Simulation summary

With MS0, we obtain for Co2Ga3 (space group P-3m1, No. 164) (uniaxial strain ∥ [0001]: +1%) a DOS within ~0.2 eV of E_F of 0.823 states/eV per atom.

With SOGGA, we obtain for CoNi7B4 (space group Amm2, No. 38) (uniaxial strain ∥ [001]: +2%) a magnetic moment per atom of 0.1 μB per atom.

Calculations on Sc8BiSbTe6 (space group Fmm2, No. 42) (uniaxial strain ∥ [010]: +1%) with SevenNet-0 (machine-learned potential) yield a volume of 26 Å³/atom.

Calculations on Cd2Mg4S3Se3 (space group P3m1, No. 156) with HSE06 yield a formation energy per atom of -1.2 eV atom⁻¹.